DFT-r2SCAN predicts that an O atom (bonded to 2 In, 1 Ga and 1 Zn; 3.03 Å from the defect) at interstitial H (charge +1; as a hydroxyl; nearest metals Ga at 2.3 Å, Zn at 2.6 Å, Zn at 2.8 Å, Ga at 3.3 Å and In at 3.5 Å) in low-density a-InGaZnO4 model with ρ = 5.24 g·cm⁻³ (remark: such values missed their lab check; a learned potential made the glass; the sign means little, as η is near 1) has a quadrupole coupling C_Q of ¹⁷O of 1.70 MHz and a field-gradient asymmetry η of 0.90.
RPBE//rev-vdW-DF2 gives the formation of CH2NH2* and H* from CH3NH2* on the Mo/N-terminated β-Mo2N(001) slab an activation barrier from the adsorbed reactant of 1.08 eV and an energy of the transition state relative to the gas-phase reactant of 0.33 eV.
ωB97M-V//ωB97X-D3(BJ) predicts that the PFCl⁻ + Cl dissociation channel of electron attachment to an isolated PFCl2 molecule (remark: not checked against measurements) has a thermochemical threshold energy at 0 K of 2.31 eV.
DFT-PBEsol gives the band of the Ru-C stretch of CH bonded to two C and Ru (the higher in wavenumber of 2 such; one mode per cell) at the reacting site after the step Si-H* + RuCp2 → Si-Ru(C5H5)* + CpH on dimerized Si(100) slab (2×1 reconstruction, one terminal H per dimer atom) (slab model with a cell area of 1.2 nm²) (remark: not checked against measurements; the product may have lower forms) an infrared intensity (per cell, field normal to the surface) of 0.5 km/mol.
HSE06-D3(BJ)//r²SCAN+rVV10 gives the reaction O-H* + GeCl4 → O-GeCl3* + HCl on amorphous Si2N2O (1.7 NH2/nm², 3.4 OH/nm², 3.4 NH/nm²) (1.18 nm² periodic slab model) (remark: r2SCAN+rVV10 missed its lab check on barriers; its edge-sharing tetrahedra may be unusually reactive; one patch of a glass that a learned potential made; the slab has a lower form) a transition-state energy (relative to the separated reactants) of 0.04 eV.
LC-ωPBE-D3(BJ)/SMD//B3LYP-D4 with no outer waters and a literature proton hydration energy predicts that the aqueous-phase conversion of [OsO4(OH)]⁻ to [OsO4(OH)2]²⁻ that consumes H2O and liberates H⁺ (remark: the same calculation in ωB97M-V/SMD missed its lab check; the method's mean absolute error on like measurements is 4.1 log units) has a pKa at 25 °C of 25.6.
r²SCAN+rVV10 gives a Ru atom (in C7H9Ru; bonded to 5 C, and to O and 4 Ru of the surface) of the adsorbed product of the step Ru(EtCp)2 → Ru(EtCp)* + EtCp* on (0001) face of ruthenium with 25% of its hcp hollows filled by oxygen in a 2×2 superstructure (adsorption density 0.99 nm⁻²) (remark: the product may have lower forms) a shortest bond length Ru-C of 2.14 Å, a longest bond length Ru-C of 2.19 Å, a bond length Ru-O (to the surface) of 2.28 Å, a shortest bond length Ru-Ru (to the surface) of 2.40 Å, a longest bond length Ru-Ru (to the surface) of 3.31 Å and a height above the adsorbate-free surface's top heavy atom of 1.0 Å.
transition-state theory on optB88-vdW//r²SCAN+rVV10 gives the reaction Hf(NMe2)4 → C8H23HfN4* + H* (by C-H scission; Hf(NMe2)4 = tetrakis(dimethylamido)hafnium) at a full inhibitor layer of 1,2,4-triazole (bound by triazole → C2H2N3* + ½ H2; 5.4 per nm²) on pristine Cu(111) (10 Pa gas pressure, 1.48 nm² cell) (remark: not checked against measurements; the inhibitors move aside, over an unknown barrier; with estimated vibrations) a Arrhenius activation energy of the reaction from the adsorbed state (250 °C) of 1.39 eV, a log10 of the rate constant of the reaction from the adsorbed state in s⁻¹ (250 °C) of -0.3, a log10 of the reverse rate constant in s⁻¹ (250 °C) of 0.1 and a log10 of the reaction probability per collision (250 °C) of -2.5.
r²SCAN on r²SCAN+rVV10 geometries predicts that a surface Si atom (bonded to 2 Co and Si, and to F and C of the adsorbate; 0.6 Å above the adsorbate-free surface's top heavy atom) beside reacted CF2 (split into CF (on Co and Si) and F (on Si)) on pristine CoSi2(111) terminated by a complete Si–Co–Si triple layer (adsorption density 0.91 nm⁻²) (remark: other products may be lower) has a Bader charge of Si (ground state) of 1.91 e and a Bader charge of Si (with the core hole, counting its charge) of 1.18 e.
r²SCAN on HSE06 geometries predicts that nitrogen on the silicon site in β-silicon nitride (P6_3/m) (charge 0, spin 1/2, about C1 symmetry, nucleus: N with 3 N at 1.41 to 1.44 Å, part of the defect and with the most spin) has a quadrupole coupling eQVzz/h of ¹⁴N of -5.84 MHz and a net spin on the atom (in its Voronoi cell) of 0.437 electrons.
PBE0-D3(BJ)//ωB97X-D3(BJ) gives gaseous Zn(CH2tBu)Cl (name: chloro(neopentyl)zinc) (remark: not checked against measurements) an adiabatic ionization energy of 9.11 eV, an adiabatic electron affinity of 0.28 eV and an anion vertical detachment energy of 1.26 eV.
rev-vdW-DF2//r²SCAN+rVV10 gives the reaction HfCl4 → HfCl3* + Cl* at a full inhibitor layer of butylamine (bound by BuNH2 → C4H10N* + ½ H2; 6.1 per nm²) on pristine W(110) (1.48 nm² periodic slab model) (remark: not checked against measurements) a reaction energy (from the separated reactants to the adsorbed products) of 1.81 eV.
ωB97M-V//PBE0-D3(BJ) gives gaseous CoBr an energy of the broken-symmetry singlet relative to the triplet of 76.9 kJ/mol.
transition-state theory on ωB97M-V//r²SCAN+rVV10 gives the reaction OH* + nPrCOOH → C4H7O2* + H2O (nPrCOOH = butanoic acid) on methyl-functionalized amorphous SiO2 (model of SiOCH) with 2.8 Si-CH3/nm² and 1.4 OH/nm² (10 Pa gas pressure, 1.45 nm² cell) (remark: not checked against measurements; one patch of a glass that a learned potential made; the slab may have a lower form) a Arrhenius activation energy of desorption of the gaseous product (250 °C) of 0.25 eV and a log10 of the rate constant of desorption of the gaseous product in s⁻¹ (250 °C) of 12.3.
scalar-relativistic r²SCAN predicts that an isolated system of one neutral helium atom and one neutral chlorine atom (lowest-lying state found, rV(r)/(Z_1Z_2) in atomic units) (remark: not checked against measurements) has a screening function (0.6 Å apart) of 0.0830, a screening function (0.7 Å apart) of 0.0572, a screening function (0.8 Å apart) of 0.0412, a screening function (0.9 Å apart) of 0.0314, a screening function (1 Å apart) of 0.0244 and a screening function (1.1 Å apart) of 0.0190.
transition-state theory on optB88-vdW//r²SCAN+rVV10 gives the reaction Mo(CO)6 → Mo(CO)5* + CO at a full inhibitor layer of trichloro(propyl)silane (bound by Si(nPr)Cl3 + H* → SiC3H7Cl2* + HCl; 2.7 per nm²) on a-Al2O3 with a surface OH coverage of 7.2 per nm² (10 Pa gas pressure, 1.11 nm² cell) (remark: not checked against measurements; a higher saddle may lie on the way; one patch of a glass that a learned potential made; the slab has a lower form; with estimated vibrations) a Arrhenius activation energy of the reaction from the adsorbed state (250 °C) of 3.48 eV, a log10 of the rate constant of the reaction from the adsorbed state in s⁻¹ (250 °C) of -21.3, a log10 of the reverse rate constant in s⁻¹ (250 °C) of 9.5 and a log10 of the reaction probability per collision (250 °C) of -29.6.
DFT-r2SCAN predicts that an O atom (bonded to 2 In, 1 Ga and 1 Zn; 3.22 Å from the defect) at interstitial H (charge +1; as a hydroxyl; nearest metals Zn at 2.3 Å, Zn at 2.4 Å, In at 2.7 Å, In at 2.8 Å and Ga at 2.9 Å) in amorphous In-Ga-Zn oxide (In:Ga:Zn = 4:2:3) (remark: not checked against measurements; a learned potential made the glass; the structure isn't a minimum in HSE06; includes a lasting rearrangement of the glass; without the cell's charged background, about 0.2 eV higher per unit of positive charge; with the core hole its sign may differ) has an initial-state O 1s binding-energy shift (relative to its element's mean in the defect-free film) of 0.16 eV and an initial-state O 1s binding-energy shift (relative to the same atom without the defect) of 0.03 eV.
DFT-r2SCAN predicts that a Ga atom (bonded to 4 O; 3.90 Å from the defect) at interstitial H (charge +1; as a hydroxyl; nearest metals Zn at 2.5 Å, Zn at 2.5 Å, Zn at 2.5 Å, Zn at 2.9 Å and Ga at 2.9 Å) in a-GaZnO (Ga:Zn = 1:2) (remark: not checked against measurements; a learned potential made the glass; without the cell's charged background, about 0.2 eV higher per unit of positive charge; with the core hole its sign may differ) has an initial-state Ga 1s binding-energy shift (relative to its element's mean in the defect-free film) of 0.24 eV and an initial-state Ga 1s binding-energy shift (relative to the same atom without the defect) of -0.02 eV.
r²SCAN+rVV10//rev-vdW-DF2 predicts that Al(CH3)3 adsorbed on Al-terminated θ-CuAl2(001) precovered with 1.6 dmap per nm² (1.83 nm² cell, dmap: 1-dimethylamino-2-propoxide) (remark: the same calculation in rev-vdW-DF2 missed its lab check on clean surfaces) has an adsorption energy (negative if bound) of -0.92 eV.
RPBE predicts that an ordered alloy with B substituting for 1 of 2 Al atoms in AlN (aluminum nitride) (P6_3mc) (hexagonal wurtzite, P3m1-symmetric AlBN2 cell with no net charge, containing pure B (0001) atomic layers, stretched along [0001], free of lateral and shear stress) (remark: not checked against measurements; earlier instabilities weren't tested) has an ideal tensile strength (first peak of the true stress) of 49.8 GPa, an engineering tensile strain at the peak stress of 14.1 % and a change in the ideal tensile strength from the pure host's of 40.3 %.
r²SCAN ΔSCF gives interstitial boron in monoclinic hafnium oxide (charge +3, atom: B with 4 O at 1.43 to 1.52 Å and 3 Hf at 2.36 to 2.56 Å, part of the defect) (remark: such values missed their lab check, which had only other elements) a core-level B 1s binding-energy shift (relative to B on Hf's site at charge -1) of 1.31 eV, an initial-state part of the B 1s shift (relative to B on Hf's site at charge -1) of 1.51 eV and a final-state (screening) part of the B 1s shift (relative to B on Hf's site at charge -1) of -0.20 eV.
ωB97M-V//PBE0-D3(BJ) gives the gas-phase reaction SnCl3(OMe) → SnHCl3 + HCHO (remark: not checked against measurements) a reaction enthalpy at 298 K of 101.0 kJ/mol, a Gibbs energy of reaction at 298 K and 1 bar of 58 kJ/mol, a Gibbs energy of reaction at 500 K and 1 bar of 26 kJ/mol and a Gibbs energy of reaction at 700 K and 1 bar of -5 kJ/mol.
DFT-r2SCAN predicts that one N atom replacing one O atom in amorphous In-Ga oxide (In:Ga atomic ratio 1:2) (charge state 0, N–Ga bond lengths 1.91, 1.93 and 2.02 Å) (remark: a learned potential made the glass) has a Bader charge of that N of -1.18 e.
r²SCAN on r²SCAN+rVV10 geometries predicts that a C atom (bonded to H, 2 C and Mg, and to Ti of the surface) of intact adsorbed MgCp2 on clean C54-TiSi2(001) (adsorption density 0.64 nm⁻²) (remark: the thin slab distorts; the surface is metastable, as it has a lower form; partly dissociated, with a bond stretched by over 18%) has a Bader charge of C (ground state) of -0.34 e, a Bader charge of C (with the core hole, counting its charge) of -1.35 e and an adsorbate's gain of Bader electrons with the core hole (which overstates the charge transfer) of 0.45.